Simulation summary

[PBE] AuCr2MnO4 (C2/m, #12): formation energy = -1.4 eV per atom
[PET-OMat-S (machine-learned potential)] Ge3Si (R3m, #160): lowest optical phonon at the zone centre (negative if imaginary) = 66.98 cm⁻¹
[PET-MAD-S 1.6 (machine-learned potential)] C4Si3Sn (P-43m, #215): lowest optical phonon at the zone centre (negative if imaginary) = 231.7 cm⁻¹
[vdW-DF-cx] In2Al2P3Sb (Amm2) (remark: doubtful: the gap is so narrow that the bands may be crossed or inverted): calculated smallest direct gap = 0.080 eV
[PBEsol] O6RuSr2Ti (P4/mmm, #123), +1.6% biaxial strain in the (001) plane: strain normal to the (001) plane = -0.928 %
[r2SCAN+rVV10] SnTi2Zn (Pmmm, #47): density of states within about 0.2 eV of the Fermi level = 0.668 states/eV per atom, mean Fermi velocity = 3.588 10⁵ m/s
[PBEsol] ferroelectric LiNbO3 (R3c): static dielectric constant = 38; vs expt.: static permittivity 28 (single crystal, 298 K, component along modulating field)
[PBEsol] LiHNb2O6 (R3), at 1.5 GPa: hole mass (harmonic mean over directions) = 1.701 m_e
[LDA] GaTi (P4/nmm, #129): density of states within about 0.2 eV of the Fermi level = 0.953 states/eV per atom, mean Fermi velocity = 2.612 10⁵ m/s
[PET-OMat-S (machine-learned potential)] S2SeTeZn4 (P-4m2, #115): bulk modulus = 57 GPa
[LDA] BiGeInTe4, 2D sheet, -0.5% biaxial strain in its plane: electron effective mass = 0.23 electron masses
[HSE06] Cr2I2ClBr3, sheet (remark: doubtful): electron affinity = 4.6 eV